{"compound": "HfNaRb2OF5", "space_group": "I4mm, #107", "method": "HSE06", "theoretical Eg [eV]": 6.62}
{"compound": "WFe3Sr4O12", "space_group": "P4/mmm, #123", "method": "HSE06", "theoretical Eg [eV]": 0.98}
{"compound": "Sc4Mg3S8", "space_group": "C2/m, #12", "method": "HSE06", "theoretical Eg [eV]": 0.00}
{"compound": "copper ferrite", "space_group": "P4122, #91", "method": "HSE06", "theoretical Eg [eV]": 2.95}
{"compound": "C17H10F6N2NiOS2", "space_group": "P-1, #2", "method": "r²SCAN+rVV10", "theoretical Eg [eV]": 0.95}
{"compound": "Cs2SrCl4", "space_group": "Pbam", "method": "r²SCAN+rVV10", "theoretical Eg [eV]": 5.39}
{"compound": "Co2FeSe4", "space_group": "C2/m", "method": "HSE06", "theoretical Eg [eV]": 0.20}
{"compound": "CePaSe4", "space_group": "P4/mmm", "method": "HSE06", "theoretical Eg [eV]": 0.85}
{"compound": "ZnGe2Cl6", "space_group": "C2/c", "method": "r²SCAN+rVV10", "theoretical Eg [eV]": 3.37}
{"compound": "Cu2PSe4", "space_group": "I-42m, #121", "method": "r²SCAN", "theoretical Eg [eV]": 0.00}
{"compound": "CuYCaS3", "space_group": "Pnma, #62", "method": "HSE06", "theoretical Eg [eV]": 1.94}
{"compound": "YMg30MnO32", "space_group": "P4/mmm", "method": "HSE06", "theoretical Eg [eV]": 0.00}
{"compound": "AcLiAsH", "space_group": "P4/nmm, #129", "method": "HSE06", "theoretical Eg [eV]": 0.97}
{"compound": "WO5P", "space_group": "Pna21, #33", "method": "HSE06", "theoretical Eg [eV]": 0.80}
{"compound": "Mn16GeC4", "space_group": "C2/m, #12", "method": "r²SCAN", "theoretical Eg [eV]": 0.00}
{"compound": "Cs3FeO3", "space_group": "P21/c", "method": "HSE06", "theoretical Eg [eV]": 3.53}
{"compound": "V2PaLi3Te6", "space_group": "C2/m, #12", "method": "HSE06", "theoretical Eg [eV]": 1.91}
{"compound": "As2SO6", "space_group": "P21212, #18", "method": "HSE06", "theoretical Eg [eV]": 5.79}
{"compound": "Ti5V(PO4)6", "space_group": "P1", "method": "HSE06", "theoretical Eg [eV]": 1.45}
{"compound": "strontium carbide", "space_group": "C2/m, #12", "method": "HSE06", "theoretical Eg [eV]": 3.72}
{"compound": "InPd4La2P3", "space_group": "P-4m2, #115", "method": "r²SCAN", "theoretical Eg [eV]": 0.00}
{"compound": "Ga6CoSr", "space_group": "P4/mmm, #123", "method": "r²SCAN", "theoretical Eg [eV]": 0.00}
{"compound": "C18H6F10", "space_group": "P-1", "method": "r²SCAN+rVV10", "theoretical Eg [eV]": 1.79}
{"compound": "Ba3CdSi2O8", "space_group": "P-3m1", "method": "HSE06", "theoretical Eg [eV]": 5.56}
{"compound": "AgYYbS3", "space_group": "C2/m, #12", "method": "HSE06", "theoretical Eg [eV]": 0.84}
{"compound": "URuH6", "space_group": "R-3m", "method": "r²SCAN", "theoretical Eg [eV]": 0.42}
{"compound": "C4H6FN3Zn", "space_group": "I-42d", "method": "HSE06", "theoretical Eg [eV]": 6.30}
{"compound": "Fe9Cu9S16", "space_group": "P-42m, #111", "method": "HSE06", "theoretical Eg [eV]": 0.09}
{"compound": "CuBa3Sb2O9", "space_group": "C2/m, #12", "method": "HSE06", "theoretical Eg [eV]": 1.78}
{"compound": "C8H12CdN10O2", "space_group": "Cc, #9", "method": "HSE06", "theoretical Eg [eV]": 5.70}
{"compound": "Th5NiSe4", "space_group": "I4/m, #87", "method": "r²SCAN+rVV10", "theoretical Eg [eV]": 0.00}
{"compound": "CeK2Cs3F9", "space_group": "P-3m1, #164", "method": "HSE06", "theoretical Eg [eV]": 3.60}